Simulation summary

H–Si bond cleavage in adsorbed SiH on Rh(211), leaving H* and Si* | RPBE//rev-vdW-DF2 | E$_{a}$ from the adsorbed reactant 0.03 eV
Cu/Rh(2 ML)/Ru(0001) (single adatom, pseudomorphic film) | RPBE (remark: the same calculation in r2SCAN+rVV10 missed its lab check on metal adatoms; the program warned about an electronic state; the added element's arrangement is assumed) | energy of adsorption from the free atom (negative for stable adsorption) -2.629 eV
monoclinic (P21/c) HfO2, clamped to the polar phase's (001) plane at 0% biaxial strain, in its own lowest orientation | GGA-PBEsol (remark: not checked against measurements) | energy referenced to the polar Pca21 film -54.6 meV per formula unit
isolated S⁰–Cs⁰ atom pair, state: lowest found, energy reference: free atoms | scalar-relativistic LDA (remark: not checked against measurements) | pair potential V(r) at r = 0.25 Å 9095.4 eV | pair potential V(r) at r = 0.3 Å 6044.3 eV | pair potential V(r) at r = 0.35 Å 4078.3 eV | pair potential V(r) at r = 0.4 Å 2856.7 eV | pair potential V(r) at r = 0.45 Å 2075.3 eV | pair potential V(r) at r = 0.5 Å 1556.7 eV
cubic gold (Au) [Fm$\bar{3}$m, #225], shear plane (001), shear direction [110], remaining stresses zero | r²SCAN | lowest vibrational frequency of a small supercell strained 7% in shear (rigid translations removed, imaginary shown as negative) 1.08 THz
attack of aqueous F⁻, accompanied by NH$_{4}$⁺, on SiO$_{2}$ (modeled by the Si(OH)F$_{2}$-OSiH$_{3}$ cluster) with rupture of the Si–O bond, with 3 extra water molecules treated explicitly, 1 mol L⁻¹ preassembled etchant, via an associative pathway | DLPNO-CCSD(T)/CBS//B3LYP-D4 plus ωB97M-V/SMD solvation (remark: this method missed its lab check; the change with temperature is unreliable) | log10 of the per-bond transition state theory rate in s⁻¹ at 80 °C with 1 M preformed etchant complex 1.2
the gas-phase dissociative electron attachment e⁻ + SiHF2Cl → SiHFCl⁻ + F | B2GP-PLYP-D3(BJ)//ωB97X-D3(BJ) (remark: not checked against measurements) | thermodynamic energy threshold E$_{thr}$ at 0 K 4.81 eV
gaseous P(CH3)3, 10 Pa diluted in 100 Pa N$_{2}$ | unimolecular rate theory on CCSD(T)//PBE0-D3(BJ) (remark: the same calculation in ωB97M-V missed its lab check on main-group rates) | upper bound on the total one-step unimolecular decomposition rate constant, as log10(k/s⁻¹), at 100 °C -23.6 | upper bound on the total one-step unimolecular decomposition rate constant, as log10(k/s⁻¹), at 200 °C -14.6 | upper bound on the total one-step unimolecular decomposition rate constant, as log10(k/s⁻¹), at 300 °C -8.8 | upper bound on the total one-step unimolecular decomposition rate constant, as log10(k/s⁻¹), at 400 °C -4.7 | T(k$_{tot}$,upper = 0.01 s⁻¹) for one-step unimolecular decomposition 490 °C